DFT results

PBEsol with ACBN0's U's predicts that Li4AlSbO6 (C2, no. 5) has a bandgap calculated with ACBN0 of 6.59 eV.